Computed values

When ordered Zr0.5Ti0.5Nb (space group P4mm) is calculated with r2SCAN meta-GGA, the Vzz(Zr) is -4.48 ×10²¹ V/m², the quadrupole asymmetry parameter for zirconium is 0.00, the modulus of the zirconium nuclear quadrupole coupling e²Qq/h is 19.1 MHz, the highest-frequency Zr NQR line is 5.72 MHz, the Vzz(Ti) is 0.81 ×10²¹ V/m² and the quadrupole asymmetry parameter for titanium is 0.00.
We ran r2SCAN meta-GGA on Sr2Pd3AuAl4 (space group P-4m2) and found that its calculated energy gap is 0.00 eV.